Simulation summary

At the r2SCAN level, PdCu2Ga2 (C2/m) shows an avg. Bader vol. (Pd) of 17.0 Å^3, an avg. Bader vol. (Cu) of 12.1 Å^3 and an avg. Bader vol. (Ga) of 13.0 Å^3. At the r2SCAN+rVV10 level, Ba2Ag2NpS5 (C2/m) shows an avg. Bader vol. (Ag) of 20.3 Å^3, an avg. Bader vol. (Ba) of 26.3 Å^3, an avg. Bader vol. (Np) of 19.3 Å^3 and an avg. Bader vol. (S) of 27.6 Å^3. According to r2SCAN, LiNiH3 (Pm-3m) has an avg. Bader vol. (Li) of 3.4 Å^3, an avg. Bader vol. (Ni) of 12.2 Å^3 and an avg. Bader vol. (H) of 5.9 Å^3. According to r2SCAN+rVV10, BaLaCuSe3 (Cmcm) has an avg. Bader vol. (Ba) of 27.3 Å^3, an avg. Bader vol. (La) of 21.3 Å^3, an avg. Bader vol. (Cu) of 15.4 Å^3 and an avg. Bader vol. (Se) of 33.8 Å^3. According to r2SCAN+rVV10, C11H14N2O3 (P1) has an avg. Bader vol. (C) of 9.5 Å^3, an avg. Bader vol. (H) of 6.1 Å^3, an avg. Bader vol. (O) of 14.7 Å^3 and an avg. Bader vol. (N) of 13.2 Å^3. According to r2SCAN, TiPdBi (I4/mmm) has an avg. Bader vol. (Ti) of 11.7 Å^3, an avg. Bader vol. (Pd) of 21.4 Å^3 and an avg. Bader vol. (Bi) of 27.7 Å^3. At the r2SCAN level, SrMgPdSn2 (I-4m2) shows an avg. Bader vol. (Sr) of 20.5 Å^3, an avg. Bader vol. (Mg) of 7.0 Å^3, an avg. Bader vol. (Pd) of 27.3 Å^3 and an avg. Bader vol. (Sn) of 35.2 Å^3. At the r2SCAN+rVV10 level, C4H12F10N2Th2 (P21/c) shows an avg. Bader vol. (N) of 10.7 Å^3, an avg. Bader vol. (H) of 4.0 Å^3, an avg. Bader vol. (Th) of 16.0 Å^3, an avg. Bader vol. (C) of 7.9 Å^3 and an avg. Bader vol. (F) of 14.2 Å^3. At the r2SCAN level, CrNi15Sb4 (P4/mmm) shows an avg. Bader vol. (Cr) of 10.0 Å^3, an avg. Bader vol. (Ni) of 11.4 Å^3 and an avg. Bader vol. (Sb) of 16.1 Å^3. According to r2SCAN, Ba2Pd4AgSn3 (P-4m2) has an avg. Bader vol. (Ba) of 26.2 Å^3, an avg. Bader vol. (Pd) of 23.8 Å^3, an avg. Bader vol. (Ag) of 21.8 Å^3 and an avg. Bader vol. (Sn) of 24.1 Å^3. At the r2SCAN level, Rb2H(BH4) (Imm2) shows an avg. Bader vol. (Rb) of 28.7 Å^3, an avg. Bader vol. (B) of 3.7 Å^3 and an avg. Bader vol. (H) of 13.5 Å^3. At the r2SCAN level, Zr2Co2Ga (C2/c) shows an avg. Bader vol. (Zr) of 14.7 Å^3, an avg. Bader vol. (Co) of 16.5 Å^3 and an avg. Bader vol. (Ga) of 17.3 Å^3. At the r2SCAN level, LiBa3Re2O9 (P-3m1) shows an avg. Bader vol. (Li) of 3.2 Å^3, an avg. Bader vol. (Ba) of 21.1 Å^3, an avg. Bader vol. (Re) of 9.7 Å^3 and an avg. Bader vol. (O) of 12.6 Å^3. According to r2SCAN, Na3Dy2HoS6 (C2/m) has an avg. Bader vol. (Na) of 9.3 Å^3, an avg. Bader vol. (Dy) of 15.5 Å^3, an avg. Bader vol. (Ho) of 15.1 Å^3 and an avg. Bader vol. (S) of 32.6 Å^3. According to r2SCAN, CaRhAl (Pnma) has an avg. Bader vol. (Ca) of 13.4 Å^3, an avg. Bader vol. (Rh) of 33.0 Å^3 and an avg. Bader vol. (Al) of 11.6 Å^3. According to r2SCAN, Ba3Zn8 (Immm) has an avg. Bader vol. (Ba) of 28.8 Å^3 and an avg. Bader vol. (Zn) of 24.0 Å^3. At the r2SCAN level, Zr4AgZn (P4/mmm) shows an avg. Bader vol. (Zr) of 19.1 Å^3, an avg. Bader vol. (Ag) of 24.5 Å^3 and an avg. Bader vol. (Zn) of 21.2 Å^3. According to r2SCAN, Zr13Ti2 (P-1) has an avg. Bader vol. (Zr) of 22.7 Å^3 and an avg. Bader vol. (Ti) of 20.2 Å^3. According to r2SCAN, LaGa(PO4)2 (P-3) has an avg. Bader vol. (La) of 18.1 Å^3, an avg. Bader vol. (Ga) of 6.6 Å^3, an avg. Bader vol. (P) of 2.7 Å^3 and an avg. Bader vol. (O) of 14.0 Å^3. At the r2SCAN level, Mg6Ir2Au (P-3m1) shows an avg. Bader vol. (Mg) of 6.1 Å^3, an avg. Bader vol. (Ir) of 43.3 Å^3 and an avg. Bader vol. (Au) of 28.9 Å^3. According to r2SCAN+U+rVV10, Rb3Ag2FeCl9 (P-3m1) has an avg. Bader vol. (Rb) of 27.8 Å^3, an avg. Bader vol. (Ag) of 16.4 Å^3, an avg. Bader vol. (Fe) of 9.2 Å^3 and an avg. Bader vol. (Cl) of 28.8 Å^3. According to r2SCAN, Ni4Ge3Si (Pm) has an avg. Bader vol. (Ni) of 11.9 Å^3, an avg. Bader vol. (Ge) of 14.4 Å^3 and an avg. Bader vol. (Si) of 12.6 Å^3. At the r2SCAN+rVV10 level, In3Te3I (Pnma) shows an avg. Bader vol. (In) of 25.1 Å^3, an avg. Bader vol. (Te) of 43.5 Å^3 and an avg. Bader vol. (I) of 49.1 Å^3. According to r2SCAN, Ag2ZnSn (P4/mmm) has an avg. Bader vol. (Ag) of 19.2 Å^3, an avg. Bader vol. (Zn) of 13.6 Å^3 and an avg. Bader vol. (Sn) of 23.5 Å^3.